First-principles data

Calculations on Mg2CdZn2S5 [I-4m2] with DFT-HSE06 yield a calculated smallest direct gap of 3.461 eV.

Calculations on Sn2Cd2SeTe3 [P3m1] with MVS yield a calculated smallest direct gap of 0.847 eV.